Computed values

compound, method, remark, electron barrier [eV], hole barrier [eV]
Ta₂Se–antimonene monolayer interface, r²SCAN+rVV10 with HSE06 band edges, "this method failed a lab check: a barrier's change between two contacts, against spectra", 0.545, 0.924
Fm-3m Pt(100) on Pa-3 FeS2(100), r²SCAN+rVV10 with HSE06 band edges, this method failed a lab check: a barrier's change between two metals on one substrate, 0.649, 1.59